DFT results

compound, space group, case, theory, Huang–Rhys parameter S of the defect center, room-temperature linewidth of the acceptor emission band [eV]
Cd3Se2S, Cc, As on Se's site, "the study of a defect (r2SCAN+rVV10, along one configuration coordinate)", 15.4, 0.30
AgCuHgGeS4, I-4, Ni_Cu, "the study of a defect (r2SCAN, along one configuration coordinate)", 7.6, 0.23